Computed values

LAK on r2SCAN geometries run on amorphous-phase InGaZnO4, H atom (of a hydroxyl; nearest O at 0.987 and 1.88 Å; its O has Zn at 2.04 Å (which has 4 O), Zn at 2.09 Å (5 O), In at 2.15 Å (6 O)) at interstitial H (charge +1; as a hydroxyl; nearest metals Zn at 2.4 Å, Zn at 2.5 Å, Zn at 2.6 Å, In at 2.7 Å and Zn at 2.9 Å) (remark: such values missed their lab check, which had only other elements; a learned potential made the glass; includes a lasting rearrangement of the glass) finished: ²H quadrupole coupling constant C_Q = 0.225 MHz, EFG asymmetry parameter η = 0.03